First-principles data

Calculations on Cd3GeO4 in P1, no. 1 with HLE17 yield a mean electron effective mass of 0.38 electron masses.
Calculations on TiBr2I2 in Cmmm, no. 65 ([001], [100] shear strain component = +5.4%) with vdW-DF2 (remark: doubtful: the gap is so narrow that the bands may be inverted) yield a mean electron effective mass of 0.52 electron masses.